Calculated properties

Within PBEsol, the (001) surface of FeCu8 (I4/mmm) (3.5 Å film) (remark: not the ground state) is found to have a net magnetic moment μ of 0.34 Bohr magnetons per atom.